amorphous InGaZnO4 with a surface OH density of 6.9 nm⁻², C atom (in C6H16N2Zr; bonded to 3 H and C; one of 2 alike) of the adsorbed product of the step O-H* + O-Zr(NEtMe)3* → (O)2Zr(NEtMe)2* + HNEtMe (earlier: Zr(NEtMe)4 binds at O-H and loses NEtMe as HNEtMe), adsorbed at a surface density of 0.86 × 10¹⁴ per cm² by r2SCAN+rVV10 (remark: one small patch, and a learned potential made the glass; the surface is metastable, as it has a lower form; the product may have lower forms) => bond length C-H 1.09 Å, bond length C-C 1.53 Å, height above the adsorbate-free surface's top heavy atom 1.5 Å
hydroxylated wurtzite ZnO(0001) (5.6 bridging OH/nm²), C atom (in C4H10In; bonded to 3 H and C; one of 2 alike) of the adsorbed product of the step O-H* + InEt3 → O-InEt2* + C2H6, adsorbed at a surface density of 0.92 × 10¹⁴ per cm² by r2SCAN+rVV10 (remark: the slab has an unscreened polarization field; the product may have lower forms) => bond length C-H 1.10 Å, bond length C-C 1.53 Å, height above the adsorbate-free surface's top heavy atom 1.7 Å
low-cristobalite SiO2 (101) facet carrying trimethylsilyloxy groups at 2.4/nm² and OH at 2.4/nm², C atom (in a molecule with no bond to the surface; bonded to H, C and N; 0.5 Å above the adsorbate-free surface's top heavy atom) of intact adsorbed imidazole, adsorbed at a surface density of 0.61 × 10¹⁴ per cm² by r2SCAN+rVV10 (remark: one of several forms of this termination) => bond length C-H 1.08 Å, bond length C-C 1.37 Å, bond length C-N 1.37 Å
hydroxylated (0001) surface of α-Al2O3 with a bridging OH density of 15.3 nm⁻², C atom (in a molecule with no bond to the surface; bonded to 3 H and C; one of 3 alike) of intact adsorbed tBuCOOH, adsorbed at a surface density of 0.73 × 10¹⁴ per cm² by r2SCAN+rVV10 => bond length C-H 1.09 Å, bond length C-C 1.53 Å, height above the adsorbate-free surface's top heavy atom 5.1 Å
uncovered (110) face of molybdenum, C atom (bonded to H and 2 C, and to Mo of the surface; C-C 1.44 to 1.47 Å, C-surface Mo 2.17 Å; one of 3 alike) of intact adsorbed NiCp2, adsorbed at a surface density of 0.89 × 10¹⁴ per cm² by r2SCAN+rVV10 (remark: partly dissociated, with a bond stretched by over 18%; at best metastable, as a reacted form is lower) => bond length C-H 1.08 Å, height above the adsorbate-free surface's top heavy atom 2.2 Å
hydroxylated (0001) slab of hexagonal La2O3 (OH coverage: 10.0 nm⁻²), C atom (in C6H6N; bonded to H and 2 C; one of 5 alike) of the adsorbed product of the step OH* + aniline → NHPh* + H2O, adsorbed at a surface density of 0.83 × 10¹⁴ per cm² by r2SCAN+rVV10 (remark: one of several forms of this termination; the surface is metastable, as it has a lower form; the product may have lower forms) => bond length C-H 1.08 Å, shortest bond length C-C 1.39 Å, longest bond length C-C 1.42 Å, height above the adsorbate-free surface's top heavy atom 1.7 Å
bare RuAl (110) substrate, C atom (bonded to H, 2 C and Co, and to Ru of the surface) of intact adsorbed CoCp2, adsorbed at a surface density of 1.00 × 10¹⁴ per cm² by r2SCAN+rVV10 (remark: partly dissociated, with a bond stretched by over 18%; may be in another magnetic state; at best metastable, as a reacted form is lower) => bond length C-H 1.08 Å, shortest bond length C-C 1.45 Å, longest bond length C-C 1.48 Å, bond length C-Co 2.21 Å, bond length C-Ru (to the surface) 2.27 Å, height above the adsorbate-free surface's top heavy atom 2.5 Å
bare Si0.5Ge0.5(100) in the p(2×2) buckled-dimer reconstruction, C atom (bonded to H, 2 C and Ru; one of 5 alike) of intact adsorbed Ru(EtCp)2, adsorbed at a surface density of 0.82 × 10¹⁴ per cm² by r2SCAN+rVV10 (remark: one random arrangement of the alloy; partly dissociated, with a bond stretched by over 18%) => bond length C-H 1.08 Å, shortest bond length C-C 1.43 Å, longest bond length C-C 1.44 Å, bond length C-Ru 2.18 Å, height above the adsorbate-free surface's top heavy atom 2.8 Å
bare TiN (100) substrate, C atom (in C5H5Ni; bonded to H, 2 C and Ni; one of 5 alike) of reacted NiCp2 (split into C5H5Ni (on N) and C5H5 (on Ti)), adsorbed at a surface density of 0.86 × 10¹⁴ per cm² by r2SCAN+rVV10 (remark: other products may be lower) => bond length C-H 1.08 Å, shortest bond length C-C 1.42 Å, longest bond length C-C 1.43 Å, bond length C-Ni 2.12 Å, height above the adsorbate-free surface's top heavy atom 3.4 Å
fluorinated m-HfO2(001) with 7.6 bridging F/nm², C atom (bonded to H and 3 F) of intact adsorbed CHF3, adsorbed at a surface density of 0.95 × 10¹⁴ per cm² by r2SCAN+rVV10 (remark: one of several forms of this termination; the surface is metastable, as it has a lower form) => bond length C-H 1.09 Å, shortest bond length C-F 1.32 Å, longest bond length C-F 1.41 Å, height above the adsorbate-free surface's top heavy atom 1.9 Å
pristine NiSi(010) in the Pnma setting with b as the smallest lattice parameter, C atom (bonded to 2 H, C and S) of intact adsorbed BuSH, adsorbed at a surface density of 0.89 × 10¹⁴ per cm² by r2SCAN+rVV10 (remark: the thin slab distorts; the surface is metastable, as it has a lower form; at best metastable, as a reacted form is lower) => bond length C-H 1.09 Å, bond length C-C 1.52 Å, bond length C-S 1.83 Å, height above the adsorbate-free surface's top heavy atom 3.0 Å